Calculated properties

* SrBiAsO<sub>6</sub> [P312], (0001) biaxial strain, ε<sub>∥</sub> = +2.4%, ε<sub>⊥</sub> = 0: DFT (r2SCAN) energy difference ΔE with respect to the unstrained lattice 16.25 meV per atom, mean in-plane normal stress in the tension-positive convention 7.247 GPa
* Ni<sub>2</sub>CuAl<sub>3</sub> [Cmmm]: hybrid DFT (HSE06) formation enthalpy -0.6 eV per atom
* K<sub>3</sub>RbBeSb<sub>2</sub> [R3m]: DFT-PBEsol electron effective mass 0.25 mₑ
* In<sub>4</sub>PAsSb<sub>2</sub> [I-4]: r2SCAN+D3(BJ) (remark: doubtful: the gap is so narrow that the bands may be inverted) orientationally averaged effective hole mass (harmonic average) 0.045 mₑ